DFT results

Formula & Symmetry & Theory & Remark & Magnetization M [Bohr magnetons per atom] \\
\hline
OsBe$_{4}$Si & F-43m & r²SCAN & - & 0.0 \\
ZrTi2BC2 & Cmcm & r²SCAN & - & 0.0 \\
Na$_{2}$CO$_{3}$ & P6$_{3}$/mcm & GGA-PBE & - & 0.0 \\
ReCo & Pmma & r²SCAN & - & 0.0 \\
Zr$_{2}$Ni & Fddd & GGA-PBE & - & 0.0 \\
Ag$_{2}$Mo$_{3}$O$_{10}$ & Fmm2 & r²SCAN & - & 0.0 \\
Li$_{5}$Mg$_{2}$B$_{3}$N$_{6}$ & P3m1 & r²SCAN & - & 0.0 \\
Th3TlN & Pm-3m & r²SCAN & - & 0.0 \\
Mn$_{2}$ScOsO$_{6}$ & R3 & r2SCAN+U & - & 0.7 \\
Li$_{2}$Se & P6$_{3}$mc & r2SCAN+D4 & - & 0.0 \\
NaBeP & P4/nmm & r2SCAN+rVV10 & - & 0.0 \\
vacancy-ordered double perovskite Cs$_{2}$SnCl$_{6}$ & - & r²SCAN & - & 0.0 \\
CuPa$_{2}$O$_{6}$ & P2$_{1}$/c & r²SCAN & the magnetic order is undecided & 0.1 \\
BaB$_{3}$O$_{5}$Cl & P-42$_{1}$m & r²SCAN & - & 0.0 \\
Cs2ThCl6 & P-3m1 & GGA-PBE & - & 0.0 \\
ErIr3B2 & P6/mmm & GGA-PBE & 4f moments left out & 0.0 \\
InTaS$_{2}$ & R3m & r2SCAN+rVV10 & - & 0.0 \\
Sc$_{2}$Ir$_{5}$GaB$_{2}$ & P4/mbm & r²SCAN & - & 0.0 \\
Ca9FeO10 & R-3m & r2SCAN+U & the magnetic order is undecided & 0.2 \\
AgPtF$_{6}$ & P-1 & r²SCAN & - & 0.1 \\
LaCdPO & P4/nmm & r²SCAN & - & 0.0 \\
K$_{2}$CO$_{3}$ & P-62m & r²SCAN & - & 0.0 \\
RbAuBr$_{2}$ & Pnma & r2SCAN+rVV10 & - & 0.0 \\
Pb$_{2}$Mg$_{5}$Se$_{7}$ & R-3m & r2SCAN+rVV10 & - & 0.0 \\
Sr$_{2}$CrSbO$_{6}$ & Fm-3m & r2SCAN+U & - & 0.0 \\
YCrS3 & Pnma & r2SCAN+rVV10 & the magnetic order is undecided & 0.0 \\
Ca3Ga2As4 & C2/c & r²SCAN & - & 0.0 \\
Na2SnTeO6 & P-31c & r²SCAN & - & 0.0 \\
Li$_{4}$TaO$_{4}$F & C2/m & r²SCAN & - & 0.0 \\
BeSnF$_{4}$ & P2/c & rev-vdW-DF2 & - & 0.0 \\
BaMnZnP$_{2}$ & P4/nmm & r²SCAN & - & 0.0 \\
K2CoPdCl6 & P21/c & r2SCAN+U+rVV10 & - & 0.0 \\